{"formula": "hydroxylated α-Al2O3(0001), with 15.3 bridging OH per nm²", "case": "C atom (in C4H10AlO4; bonded to H, O and 2 C) of the adsorbed product of the step O-AlMe(OiPr)* + O3 → O-Al(OiPr)(OOOMe)* (earlier: AlMe2(OiPr) monomer binds at O-H and loses Me as CH4), coverage 0.73 per nm²", "xc": "r2SCAN+rVV10", "remark": "the product may have lower forms", "carbon–hydrogen bond length [angstrom]": 1.10, "carbon–oxygen bond length [angstrom]": 1.41, "C-C bond length (min) [angstrom]": 1.52, "maximum bond distance r_max(C–C) [angstrom]": 1.53, "height above the topmost non-hydrogen atom of the adsorbate-free surface [angstrom]": 3.4}
{"formula": "bare Cu(111)", "case": "C atom (in C5H4; bonded to H and 2 C, and to Cu of the surface; one of 4 alike) of the adsorbed product of the step C5H5* → C5H4* + H* (earlier: Cp is adsorbed alone), coverage 1.14 per nm²", "xc": "r2SCAN+rVV10", "remark": "the product may have lower forms", "carbon–hydrogen bond length [angstrom]": 1.09, "C-C bond length (min) [angstrom]": 1.44, "maximum bond distance r_max(C–C) [angstrom]": 1.45, "interatomic distance of the C-Cu bond (adsorbate to substrate) [angstrom]": 2.09, "height above the topmost non-hydrogen atom of the adsorbate-free surface [angstrom]": 2.0}
{"formula": "α-cristobalite SiO2(101) with 4.9 single silanols per nm²", "case": "C atom (in C2H4Al; bonded to 2 H, C and Al; one of 2 alike) of the adsorbed product of the step O-AlEt2* → O-Al(CH2CH2)* + C2H6 (earlier: AlEt3 monomer binds at O-H and loses Et as C2H6), coverage 0.61 per nm²", "xc": "r2SCAN+rVV10", "remark": "the product may have lower forms", "carbon–hydrogen bond length [angstrom]": 1.09, "C–C bond length [angstrom]": 1.62, "carbon–aluminum bond length [angstrom]": 1.89, "height above the topmost non-hydrogen atom of the adsorbate-free surface [angstrom]": 2.6}
{"formula": "bare, unpassivated (-111) surface of the monoclinic polymorph of ZrO2", "case": "C atom (in C3H5O2; bonded to 3 H and C) of reacted EtCOOH (split into C3H5O2 (on Zr) and H (on O)), areal coverage of 0.75 per square nanometer", "xc": "r2SCAN+rVV10", "remark": "other products may be lower", "carbon–hydrogen bond length [angstrom]": 1.09, "C–C bond length [angstrom]": 1.52, "height above the topmost non-hydrogen atom of the adsorbate-free surface [angstrom]": 2.9}